r2SCAN meta-GGA predicts that interstitial K at the Frank partial of vacancy type in Si (Fd-3m) (Burgers vector 1/3⟨111⟩, line along ⟨110⟩, fault plane (111), core structure: 5/7 ring, with every atom fourfold, one defect per 15.4 Å of line) (remark: this method missed its lab check) has a defect–dislocation binding energy at EF = EV + 0.15 eV, positive for attraction of 4.31 eV and a defect–dislocation binding energy at EF = EV + 0.54 eV, positive for attraction of 4.31 eV.

r2SCAN+rVV10 predicts that an F atom (bonded to La of the surface; accepting 2 H bonds from O) of reacted ClF3 (split into ClF2 (on La) and F (on La)) on hydroxylated (0001) surface of hexagonal La2O3 with 10.0 OH groups per nm² (coverage 0.83 per nm²) (remark: one of several forms of this termination; the surface is metastable, as it has a lower form; other products may be lower) has a fluorine–lanthanum bond distance to the surface of 2.52 Å, a closest H···acceptor contact distance in hydrogen bonds received from O–H groups of 1.97 Å and a vertical distance above the highest heavy atom of the adsorbate-free surface of 1.0 Å.

DD-RSH-CAM predicts that Ni at the Al position (Ni(Al)) in tetragonal ordered Ga0.5Al0.5Sb (P-4m2) (an ordered alloy) (remark: a further charge may be stable; this method missed its lab check) has a most positive thermodynamically stable charge state of 0.00 e and a lowest stable charge state q of -1 e.

r2SCAN+rVV10//rev-vdW-DF2 predicts that loss of one H from BH2OC(CF3)(CHC(CF3)(O))* to form BHOC(CF3)(CHC(CF3)(O))* and H* on iridium (111) (remark: the same calculation in rev-vdW-DF2 missed its lab check; the path may not begin at the reactant's pose; no saddle was found on the path) has a maximum energy along the proposed reaction path, relative to the gas-phase reactant of -3.03 eV.

r2SCAN on HSE06 geometries gives the La–Zr complex (La(Hf)–Zr(Hf)) in monoclinic HfO2 (charge +2, spin 3/2, about C1 symmetry, nucleus: O with 1 Zr at 2.05 Å, 1 Hf at 2.22 Å, 1 O at 2.31 Å and 1 La at 2.36 Å, 5.96 Å from the atom with the most spin) (remark: in a test radical the isotropic part was over 25% off the all-electron value) an isotropic hyperfine interaction with the oxygen-17 nucleus of -26.7 MHz and an anisotropic ¹⁷O hyperfine coupling constant b (A∥ = a + 2b) of -24.5 MHz.

r2SCAN on HSE06 geometries predicts that the Cd–F complex (Cd(Ga)–F(i)) in wurtzite GaN (charge -1, spin 1/2, about C1 symmetry, nucleus: Ga with 4 N at 1.93 to 1.95 Å, 4.54 Å from the atom with the most spin) has a nuclear quadrupole coupling constant (NQCC) of gallium-69 of -5.09 MHz and a Voronoi atomic spin population ρ of 0.007 electrons.

r2SCAN ΔSCF on r2SCAN+rVV10 geometries predicts that an O atom (bonded to C and Si; one of 2 alike) of intact adsorbed SiPh(OMe)3 on dehydrated amorphous SiO2 surface exposing strained silicon atoms and bearing 1.4 free OH groups per square nanometer (coverage 0.69 per nm²) (remark: not checked against measurements; one small patch, and a learned potential made the glass; the surface is metastable, as it has a lower form; at best metastable, as a reacted form is lower) has a core-level O 1s binding-energy shift (relative to O bonded to C and Si in gaseous SiPh(OMe)3) of 1.04 eV, an initial-state part of the O 1s shift (relative to O bonded to C and Si in gaseous SiPh(OMe)3) of 1.66 eV and a final-state (screening) part of the O 1s shift (relative to O bonded to C and Si in gaseous SiPh(OMe)3) of -0.62 eV.

ωB97M-V/SMD//B3LYP-D4 predicts that Ge–Si bond scission in aqueous GeH3-SiH3, a molecular model of SiGe, by H2O with the aid of NH3 (3 further explicit waters, etchant at 1 mol/L, direct path with no adduct) (remark: this method missed its lab check; no saddle was found, so a constrained structure stands in for it) has an electronic energy of the first transition state relative to the separated reactants (Ge-O forms, Ge-Si breaks and H transfer) of 95.7 kJ/mol.

rev-vdW-DF2 predicts that the reaction Rh(C2H4)2(acac)* → Rh(C2H4)(acac)* + C2H4* on Rh(211) precovered with 7.9 O per nm² (1.78 nm² cell, acac: acetylacetonate) (remark: this method missed its lab check on clean surfaces' barriers; the surface itself rearranges; DFT didn't follow the whole path) has an energy barrier for the surface reaction from the adsorbed initial state of 1.26 eV.

RPBE//r2SCAN+rVV10 predicts that the reaction SnH3* + H* → SnH2* + H2(g) (elimination from an adsorbed fragment; the group's H leaves with the other site's H) at neighbouring atoms of two dimers in one row (Ge-SnH3 and Ge-H) on otherwise H-covered Ge(001)-2×1 (2.56 nm² cell) (remark: not checked against measurements) has a reaction energy ΔEr to the isolated products of 0.25 eV, a pre-desorption reaction energy (to adsorbed products) of 0.30 eV and an E_des (product) of -0.05 eV.

r2SCAN meta-GGA predicts that the recoil ejection of SiCl from the surface of Si0.5Ge0.5(100)-(2×1) with one H on each dimer atom, then H replaced by Cl at 3.3 per nm² (kick along the outward normal to the group SiCl as a whole, which has 2 Si-Si and 1 Si-Ge bonds to the surface and whose Si lies 2.00 Å below the highest atom, 1.22 nm² cell at 0 K) has a pre-kick average length of its Si-Si surface bonds of 2.35 Å, a Si–Ge bond length to the surface before the recoil of 2.46 Å, a pre-kick Si-Cl bond length in the group of 2.08 Å and an initial net Bader charge of the group of -0.06 e.

optB86b-vdW on r2SCAN geometries gives Hf at the Si position (Hf(Si)) in cubic CoSi2 (Fm-3m) (remark: not checked against measurements) a heat of solution of hafnium (references: bulk Hf and bulk Si) of 0.51 eV.

PBEsol on r2SCAN geometries gives Fe diffusing by the vacancy mechanism in cubic AlOs (Pm-3m) (on Os's site, paired with a vacancy of Os) (remark: not checked against measurements; an upper bound; activation energies built on it missed their lab check) an activation energy for migration in three dimensions of 2.85 eV and a maximum saddle-point energy of the dopant-moving jumps, with the lowest dopant–vacancy pair as zero of 2.22 eV.

RPBE//rev-vdW-DF2 predicts that the MoCl5 adsorbate on a tetragonal MoSi2(112) slab with Si termination and a pre-existing I adlayer of 5.6 atoms nm⁻² (1.24 nm² cell) (remark: the same calculation in rev-vdW-DF2 missed its lab check on clean surfaces; the surface itself rearranges; the layer rearranges into a higher form than its reference, and a lower one may exist; an adsorbed state may be short-lived; the search may have missed a lower arrangement of the layer; it binds differently on the clean surface) has a change in adsorption energy relative to the clean surface (positive = weaker binding) of 2.75 eV.

HSE06 on r2SCAN+rVV10 geometries gives a parallel bilayer of GaS in AbbA BccB stacking (under a vertical pressure of 4 GPa, sites lettered from the bottom, anions in capitals) (remark: not checked against measurements) a calculated band gap Eg of 2.55 eV.

DFT (PBEsol) predicts that the band of the Si-H stretch of SiH2 bonded to two O (the higher in wavenumber of 2 such; one mode per cell) at the reacting site after the step O-H* + O-SiH2(NHtBu)* → (O)2SiH2* + tBuNH2 (earlier: SiH2(NHtBu)2 binds at O-H and loses NHtBu as tBuNH2) on amorphous InGaZnO4 with 6.9 OH per nm² (1.2 nm² cell) (remark: one small patch, and a learned potential made the glass; the product may have lower forms) has a bond length averaged over the stretching bonds of 1.498 Å.

DD-r2SCAN gives an interstitial Pt atom (Pt(i)) in alpha-Al2O3 (net spin 0 μB at charge +2 and 1 μB at charge +1) a generalised configuration coordinate offset ΔQ between the +2 and +1 charge states of 6.50 amu^½ Å and a largest shift in atomic position between the relaxed +2 and +1 charge states of 0.40 Å.

ωB97M-V without VV10//ωB97X-D3(BJ) predicts that gaseous MgCp(iPr) (name: (cyclopentadienyl)(isopropyl)magnesium) has a net dipole moment of 0.98 D.

ωB97M-V//ωB97X-D3(BJ) predicts that an intermediate of the gas-phase ligand exchange Sc(N(CH3)2)3 + Zn(C2H5)2 → Sc(N(CH3)2)2(C2H5) + Zn(N(CH3)2)(C2H5) (singlet, with both the old and the new bonds) (remark: not checked against measurements) has a 298 K enthalpy referenced to the isolated reactants of -113.1 kJ/mol.

PBE0-D4//rev-vdW-DF2 gives gaseous ZnC19H37N3 in the saturated vapor over solid Zn2(C17H32N3)2(Et)2 (C17H32N3 has SMILES CCN(CC)C(=NC1CCCCC1)[N-]C1CCCCC1) (molecular crystal, space group P-1) (remark: the same calculation in rev-vdW-DF2 missed its lab check on differences between like compounds; melting and decomposition are ignored; this method overstates metal-organics' vapor pressures, on average over tenfold; a very soft mode may overstate the entropy and pressure) a mole fraction in the saturated vapor at a total pressure of 1 Torr of 0.98.

HSE06 on r2SCAN geometries predicts that a Zn atom (bonded to 4 O; 3.29 Å from the defect) at interstitial H (charge -1; as a hydroxyl; nearest metals Zn at 2.5 Å, Zn at 2.6 Å, Zn at 2.7 Å, Zn at 2.8 Å and Zn at 2.9 Å) in amorphous gallium-zinc oxide (1:5 Ga:Zn) (remark: such values missed their lab check; a learned potential made the glass; metals trap two of the electrons, and in HSE06 such forms are almost never as stable as charge +1; includes a lasting rearrangement of the glass) has a ⁶⁷Zn quadrupole coupling C_Q (eQV_zz/h) of -16.1 MHz.

TASK gives B on Si's site near the interface of SiO2 on Si(001) (model 2) (0.6 Å into the amorphous SiO2 from interface 1) (remark: one site in one model; the same calculation in HSE06 missed its lab check) a +1/0 CTL with respect to the VBM of Si of 0.02 eV and a 0/-1 CTL with respect to the VBM of Si of 0.80 eV.

r2SCAN meta-GGA predicts that an H atom (neighbours Ga at 1.53 Å (which has 3 O); nearest O at 2.55 and 2.58 Å) at an O vacancy holding one H (charge -1; as H on metal; the missing O was bonded to 3 Ga; nearest metals Ga at 1.6 Å, Ga at 1.7 Å, Ga at 2.1 Å, Ga at 3.4 Å and Ga at 3.5 Å) in amorphous indium gallium zinc oxide with an atomic ratio of In:Ga:Zn = 1:4:1 (remark: such values missed their lab check, which had only other elements; a learned potential made the glass; metals trap two of the electrons, and in HSE06 such forms are almost never as stable as charge +1) has a ²H quadrupolar coupling constant (C_Q) of 0.081 MHz and an asymmetry parameter of the nuclear quadrupole interaction of 0.05.

harmonic transition-state theory on r2SCAN+rVV10//rev-vdW-DF2 gives the reaction SiH2Cl2* → SiH2Cl* + Cl* on Si-terminated tetragonal WSi2(112) precovered with 18.5 W per nm² (1.24 nm² cell) (remark: the same calculation in rev-vdW-DF2 missed its lab check on clean surfaces' barriers; an adsorbed state may be short-lived; the layer is metastable; only an estimate, as no saddle converged; further bonds break past the saddle) a log10 of the reverse rate constant in s⁻¹ at 300 °C, per site at unit coverages of 1.5.